First-principles data

formula	symmetry	case	method	result
CsAs3O8	C2/c, No. 15	at 300 K	r2SCAN	lattice thermal conductivity 2.8 W/(m K); κ_lat without phonon-isotope scattering 2.8 W/(m K); κ_lat (grain size 100 nm) 2.3 W/(m K); lattice heat diffusivity 1.4 mm²/s; ρc_v 1.98 MJ/(m³ K); anharmonic linewidth/frequency (heat-capacity-weighted, %) 1.8
hexagonal ZnIn2S4	P-3m1, No. 164	at 300 K	r2SCAN+rVV10	lattice thermal conductivity (κl) along [100] 5.7 W/(m K); b-axis lattice thermal conductivity 5.7 W/(m K); lattice part of the thermal conductivity along c 0.81 W/(m K)
Ho2O3	Ia-3, No. 206	at 300 K	r2SCAN	lattice thermal conductivity 13 W/(m K); κ_lat without phonon-isotope scattering 14 W/(m K); κ_lat (grain size 100 nm) 6.2 W/(m K); lattice heat diffusivity 5.8 mm²/s; ρc_v 2.31 MJ/(m³ K); anharmonic linewidth/frequency (heat-capacity-weighted, %) 1.3
Ca6Se5S	C2/m, No. 12	at 300 K	r2SCAN+rVV10	lattice thermal conductivity 10 W/(m K); κ_lat without phonon-isotope scattering 11 W/(m K); κ_lat (grain size 100 nm) 5.7 W/(m K); lattice heat diffusivity 6.5 mm²/s; ρc_v 1.55 MJ/(m³ K); anharmonic linewidth/frequency (heat-capacity-weighted, %) 0.81
Ba2ScGaO5	Imma, No. 74	at 600 K	r2SCAN	lattice thermal conductivity 1.8 W/(m K); κ_lat without phonon-isotope scattering 1.8 W/(m K); κ_lat (grain size 100 nm) 1.6 W/(m K); lattice heat diffusivity 0.69 mm²/s; ρc_v 2.57 MJ/(m³ K); anharmonic linewidth/frequency (heat-capacity-weighted, %) 7.8
SnTeSe	C2/m, No. 12	at 300 K	r2SCAN+rVV10	lattice thermal conductivity 3.2 W/(m K); κ_lat without phonon-isotope scattering 3.2 W/(m K); κ_lat (grain size 100 nm) 2.3 W/(m K); lattice heat diffusivity 2.4 mm²/s; ρc_v 1.36 MJ/(m³ K); anharmonic linewidth/frequency (heat-capacity-weighted, %) 2.4
TlBa3US6	R-3c	at 600 K	r2SCAN+rVV10	lattice thermal conductivity (κl) along [100] 0.60 W/(m K); b-axis lattice thermal conductivity 0.60 W/(m K); lattice part of the thermal conductivity along c 0.65 W/(m K)
Gd7CoI12	P1, No. 1	at 600 K	r2SCAN+rVV10	lattice thermal conductivity (κl) along [100] 0.36 W/(m K); b-axis lattice thermal conductivity 0.36 W/(m K); lattice part of the thermal conductivity along c 0.37 W/(m K)
Ca2Mo3O8	P-1, No. 2	at 300 K	r2SCAN+U	lattice thermal conductivity (κl) along [100] 7.2 W/(m K); b-axis lattice thermal conductivity 10 W/(m K); lattice part of the thermal conductivity along c 6.5 W/(m K)
CuAuF4	P-1, No. 2	at 300 K	r2SCAN	lattice thermal conductivity (κl) along [100] 0.92 W/(m K); b-axis lattice thermal conductivity 1.3 W/(m K); lattice part of the thermal conductivity along c 2.0 W/(m K)
BaGa2Te4	Cccm, No. 66	at 300 K	r2SCAN+rVV10	lattice thermal conductivity (κl) along [100] 2.7 W/(m K); b-axis lattice thermal conductivity 1.5 W/(m K); lattice part of the thermal conductivity along c 1.2 W/(m K)
Sr3ErRhO6	R-3c, No. 167	at 300 K	r2SCAN	lattice thermal conductivity (κl) along [100] 4.4 W/(m K); b-axis lattice thermal conductivity 4.4 W/(m K); lattice part of the thermal conductivity along c 7.8 W/(m K)